DFT results

Within r2SCAN+rVV10 and r2SCAN, Ca(N2H4)2(BH4)2 (No. 12) is found to have an electron polaron coupling constant α of 3.50, an electron polaron binding energy of 159 meV, a polaron effective mass m*p (electron) of 2.2 m_e and an average ħω_LO of 43 meV.